Calculations on an O atom (bonded to 2 In and 1 Zn; 1.80 Å from the defect) at interstitial H (charge -1; as a hydroxyl; nearest metals Ga at 2.5 Å, Zn at 2.7 Å, In at 2.8 Å, In at 3.1 Å and In at 3.1 Å) in amorphous InGaZnO4 of low density (4.75 g/cm³) with LAK on r2SCAN geometries (remark: such values missed their lab check; a learned potential made the glass; metals trap two of the electrons, and in HSE06 such forms are almost never as stable as charge +1; includes a lasting rearrangement of the glass) yield a ¹⁷O NMR quadrupolar coupling parameter C_Q of 3.62 MHz.